Calculated properties

With r²SCAN+rVV10, we obtain for an unsupported 8-cation-layer (011) slab cleaved from ferroelectric o-HfO$_2$ (Pca21) (c as the polar axis, biaxial strain of -3%, no adsorbates) (remark: not checked against measurements; it may have no barrier to the lower form; only metastable) a separation of cation layers 7 and 8 (layer 1 at the face with positive polarization charge) of 1.582 angstrom.

Calculations on the gas-phase protolysis ZrF4 + HCl → ZrClF3 + HF with ωB97M-V//ωB97X-D3(BJ) (remark: this method missed its lab check on transition metals' reaction enthalpies) yield a molar reaction enthalpy Δ$_r$H at T = 298 K of 25.5 kJ/mol, a Δ$_r$G(100 °C, 1 bar) of 22.0 kJ/mol, a Δ$_r$G(200 °C, 1 bar) of 21.1 kJ/mol, a Δ$_r$G(300 °C, 1 bar) of 20.3 kJ/mol and a Δ$_r$G(400 °C, 1 bar) of 19.4 kJ/mol.

Calculations on the surface reaction NH$_2$* + O* → NH* + OH* on the Si-terminated NbSi$_2$(10-12) surface with rev-vdW-DF2 (remark: the barrier may be too low, as DFT didn't follow the whole path) yield a transition-state N–H bond length for the bond being broken of 1.42 angstrom, a d$_{TS}$(H-O), forming bond of 1.14 angstrom, a magnitude of the imaginary vibrational wavenumber at the saddle point, slab kept rigid of 528 1/cm, a q$_{ads}$(TS), net Bader charge of -2.08 e and a ZPE correction to the forward barrier of -0.13 eV.

With scalar-relativistic PBE0, we obtain for the Ag–W pair (neutral atoms, isolated) (energy: CM frame, scattering: classical, potential: repulsive part, state: lowest found) (remark: not checked against measurements) a σ$_m$ at 100 eV of 5.14 Å², a σ$_m$ at 300 eV of 3.37 Å², a σ$_m$ at 1000 eV of 1.99 Å² and a σ$_m$ at 3000 eV of 1.13 Å².

Calculations on the reaction H2(g) + CH3* → H* + CH4(g) (exchange with a surface group; the molecule's H atom bonds to the surface group's C atom, and the rest of the molecule stays on the surface) at a surface In atom on InN(0001) with H background coverage around the reaction site (3/4 ML H, with an H-terminated In neighbour, 1.30 nm² supercell) with HSE06-D3(BJ)//r²SCAN+rVV10 (remark: not checked against measurements) yield an activation barrier relative to the adsorbed state of 0.95 eV, an energy of the transition state above the separated reactants of 0.75 eV, a reverse barrier from the adsorbed products of 1.39 eV and a ΔE‡_overall, largest rise from any state to a subsequent one, desorption step included of 0.95 eV.

With ωB97M-V//ωB97X-D3(BJ), we obtain for the gas-phase dissociation Mo(CO)3(NH3)⁻ → Mo(CO)2(NH3)⁻ + CO (remark: not checked against measurements) a dissociation energy (T = 0 K) of 2.43 eV.

With PBE0-D3(BJ) on r²SCAN+rVV10 geometries, we obtain for the reaction Si-O + H2O → Si-OH + H-O of one molecule with one Si-O bond in amorphous phase of Na$_2$Si$_2$O$_5$ (mean value for 3 representative bonds) (remark: the same calculation in r2SCAN+rVV10 missed its lab check on reaction energies; a learned potential made the glass; the search is unsure in glasses with a metal; at some sites the attacked bond doesn't fully break; at some sites it includes a lasting rearrangement of the glass) a Δ$_r$E relative to the infinitely separated molecule and glass, negative if exoergic of 0.08 eV.

With LDA on r²SCAN+rVV10 geometries, we obtain for a free-standing ZrO$_2$ slab (parent phase: tetragonal P42/nmc, orientation: (110), cation layers: 6) (orientation given in the axes of a 3.6 × 3.6 × 5.2 Å cell, both faces clean) (remark: not checked against measurements) an E(parent bulk) − E(monoclinic P21/c bulk) of 54.7 meV per cation.

With RPBE ΔSCF on r²SCAN+rVV10 geometries, we obtain for a Cl atom (bonded to Ta of the surface; Cl-surface Ta 2.41 Å) of reacted Cl2 (split into 2 × Cl (on Ta)) on bare cubic TaN(100), distorted (coverage 0.65 per nm²) (remark: its lab check passed, but had no case like this; the thin slab distorts; the surface is metastable, as it has a lower form; the slab is probably too thin, so it may be 0.4 eV off; other products may be lower) a Cl 2p3/2 BE (vs. E$_F$, one-point calibration to experiment) of 198.51 eV.

Calculations on the gas-phase dissociative ionization e⁻ + RuCpMe(CO)2 → RuCpMe(CO) + CO⁺ + 2 e⁻ with PBE0-D3(BJ)//ωB97X-D3(BJ) (remark: not checked against measurements) yield a 0 K thermochemical threshold energy of 16.24 eV.

Calculations on a surface O atom (bonded to 2 Zn, and to Hf of the adsorbate; 0.1 Å below the adsorbate-free surface's top heavy atom) beside the adsorbed product of the step HfCl3* → HfCl2* + Cl* (earlier: HfCl4 dissociates at its bond to Cl) on clean wurtzite ZnO(10-10) (coverage 0.75 × 10¹⁴ cm⁻²) with r²SCAN ΔSCF on r²SCAN+rVV10 geometries (remark: its lab check passed, but had no case like this; the product may have lower forms) yield an O 1s binding energy (referenced to the vacuum level of the adsorbate-free surface, calibrated to one measured line) of 535.64 eV, a ΔE$_B$(O 1s) relative to the substrate line of 0.18 eV, an O 1s XPS shift due to initial-state effects, measured from the substrate's own peak of -0.06 eV and a final-state contribution to the O 1s core-level shift relative to the substrate peak of 0.24 eV.

Calculations on interstitial N atom at a basal edge dislocation with b = 1/3⟨11-20⟩ in cobalt metal (Co) in P6$_3$/mmc, #194 (b = 1/3⟨11-20⟩, line direction ⟨1-100⟩, slip plane (0001), one defect per 8.7 Å of dislocation line) with RPBE (remark: the same calculation in r2SCAN missed its lab check in other metals) yield a defect–dislocation binding energy, positive for attraction of 0.37 eV.

Measurements on IrGa (Pm-3m) find a = 3.004 Å (CsCl type). With RPBE, we obtain for CsCl-type IrGa in Pm-3m a length of lattice vector a of 3.075 angstrom.

With r²SCAN+rVV10, we obtain for wurtzite GaN containing 16.7 at.% scandium relative to total cations ((0001) film, +3% biaxial strain, one Ga$_{40}$Sc$_8$N$_{48}$ SQS) (remark: not checked against measurements) a longitudinal acoustic velocity along c (open circuit) of 7.19 km/s.

Calculations on an F atom (bonded to Si of the surface; one of 2 alike) of reacted HfF4 (split into F2Hf (on O) and 2 × F (on Si)) on dehydrated amorphous SiO$_2$ with strained, exposed Si sites and 1.4 free OH/nm² (coverage 0.69 × 10¹⁴ cm⁻²) with r²SCAN ΔSCF on r²SCAN+rVV10 geometries (remark: its lab check passed, but had no case like this; one small patch, and a learned potential made the glass; the surface is metastable, as it has a lower form; other products may be lower) yield a F 1s binding energy (referenced to the vacuum level of the adsorbate-free surface, calibrated to one measured line) of 692.37 eV.

With r²SCAN+rVV10, we obtain for Pt4 cluster on W(110) (lowest-energy non-flat-lying structure) a shortest Pt-Pt distance in the cluster of 2.56 angstrom, a shortest distance to a surface W atom of 2.52 angstrom, a sum of the Bader charges of the cluster atoms of -2.34 e, a cluster net spin magnetic moment from Hirshfeld analysis of 0.0 μ_B and a cluster adhesion energy referenced to the unrelaxed gas-phase cluster in its supported shape (positive means bound) of 16.12 eV.